Calculated properties

We ran PET-MAD-S 1.6+D3(BJ) (machine-learned potential) on Y2CBr2 (space group R-3m) (under +3.6% shear between [11-20] and [0001]) (remark: without LO-TO splitting) and found that its maximum zone-center phonon frequency (no LO-TO splitting) is 501 cm-1.

When ZrHfCN (space group I-4m2) is calculated with HSE06, the average volume per atom is 12.2 A^3/atom.

We ran PBEsol on HSE06 bands with spin–orbit coupling on CaZrN2 (space group R-3m) (remark: doubtful) and found that its mean mobility of electrons over crystal directions at 300 K is 315.5 cm² V⁻¹ s⁻¹, its basal-plane electron mobility at 300 K is 322.9 cm² V⁻¹ s⁻¹, its c-axis electron mobility at 300 K is 300.6 cm² V⁻¹ s⁻¹, its directionally averaged hole mobility at 300 K is 158.7 cm² V⁻¹ s⁻¹, its hole mobility perpendicular to the c axis at 300 K is 189.7 cm² V⁻¹ s⁻¹ and its hole mobility parallel to c at T = 300 K is 96.76 cm² V⁻¹ s⁻¹.

When ordered BaSrTiTe1.5Se2.5 (space group P1) is calculated with AM05 (remark: doubtful: it includes the strain energy of another functional's geometry), the E_form is -1.46 eV per atom.

We ran HSE06 on CaRuNiGa2 (space group I-4m2) and found that its calculated bandgap is 0.00 eV.

We ran r²SCAN+rVV10 on dinickel silicide (space group Pmmn) and found that its E_form is -0.49 eV per atom. When Ni2Si (δ, orthorhombic, Pnma) is measured, the formation enthalpy is -33.6 kcal/mol.

When LaRhAl5 (space group P4/mmm) is calculated with vdW-DF, the near-Fermi-level density of states (DOS, window half-width ≈ 0.2 eV) is 0.280 states/eV per atom.

We ran PBEsol on SrMgPd2Ga (space group I-4m2) and found that its elastic constant C33 is 105.4 GPa, its elastic constant C44 is 27.02 GPa, its unscreened plasma energy averaged over polarisation directions is 5.241 eV, its in-plane Drude plasma frequency is 5.539 eV, its c-axis Drude plasma frequency is 4.587 eV and its direction-averaged ρλ is 13.22 10⁻¹⁶ Ω m².

We ran DD-r²SCANH on Cs2PdSe2 (space group Immm) and found that its calculated lowest direct bandgap is 2.548 eV.

We ran PET-MAD-S 1.6 (machine-learned potential) on Zn2InAl2 (space group I4/mmm) and found that its Hill shear modulus is 17.50 GPa, its Young's modulus E in the Hill approximation is 48.07 GPa, its elastic constant C11 is 84.07 GPa, its elastic constant C12 is 62.76 GPa, its elastic constant C13 is 39.40 GPa and its elastic constant C33 is 118.8 GPa.

When Ag4SrAs2 (space group R-3m) is calculated with MS-B86bl, the average volume per atom is 21.0 A^3/atom.

When CdNbNi2 (space group P4/mmm) is calculated with HSE06 (remark: without LO-TO splitting), the maximum zone-center phonon frequency (no LO-TO splitting) is 245 cm-1.

When HfNbPd (space group P4/nmm) is calculated with rSCAN, the calculated bandgap is 0.00 eV.

When VFeRhPt (space group Pmmm) (uniaxially strained by +0.5% along [001]) is calculated with PBEsol (remark: doubtful), the lowest optical-branch frequency at the BZ center (negative for an imaginary mode) is 104.5 cm-1.

When zinc peroxide (space group Pa-3) ((001) plane strained biaxially by +3%) is calculated with HSE06 (remark: without LO-TO splitting), the maximum zone-center phonon frequency (no LO-TO splitting) is 956 cm-1.

When Hf2Ti4CN5 (space group P3m1) is calculated with r2SCAN, the unit-cell parameter a is 3.088 angstrom, the length of lattice vector c is 15.03 angstrom, the density ρ is 8.433 g/cm3 and the mean nearest-neighbor separation is 2.165 angstrom.

We ran PBEsol on CsH2N (space group Cm) (+1% biaxial strain in the (100) plane) and found that its strain energy E_s is 0.207 meV per atom and its ⟨σ_∥⟩ (tension positive) is 0.174 GPa.

We ran r2SCAN on Ca2PtAuP2 (space group P-6m2) and found that its unit-cell parameter a is 4.130 angstrom, its length of lattice vector c is 8.285 angstrom, its density ρ is 7.247 g/cm3, its mean nearest-neighbor separation is 2.628 angstrom, its smallest first-neighbour distance of platinum is 2.385 angstrom and its d_max from Pt to its first coordination shell is 2.385 angstrom.

When La3AuGa2 (space group P4/mmm) is calculated with PBEsol, the elastic constant C44 is 29.66 GPa, the unscreened plasma energy averaged over polarisation directions is 3.862 eV, the in-plane Drude plasma frequency is 3.639 eV, the c-axis Drude plasma frequency is 4.273 eV, the direction-averaged ρλ is 15.19 10⁻¹⁶ Ω m² and the ρ_0λ within the basal plane is 18.09 10⁻¹⁶ Ω m².

When ordered WAl0.5Ga0.5S4 (space group Cm) is calculated with HSE06, the calculated bandgap is 0.49 eV.

When Bi2Sb4O8S (space group P-1) is calculated with HSE06 (remark: doubtful: it includes the strain energy of another functional's geometry), the ΔH_mix relative to Bi6O8S (R-3) and Sb6O8S (R-3) is -13.51 meV per atom.

When cadmoselite (cadmium selenide) (-2.25% strain along [11-20], no Poisson relaxation) is calculated with r2SCAN, the mean nearest-neighbor separation is 2.636 angstrom, the smallest first-neighbour distance of cadmium is 2.636 angstrom and the d_max from Cd to its first coordination shell is 2.644 angstrom.

We ran r2SCAN on Ga3Al2PAs4 (space group R3m) and found that its directionally averaged hole effective mass (harmonic mean) is 0.197 m_0.

We ran AM05+SOC on aluminum telluride (space group R-3m) and found that its near-Fermi-level density of states (DOS, window half-width ≈ 0.2 eV) is 0.281 states/eV per atom.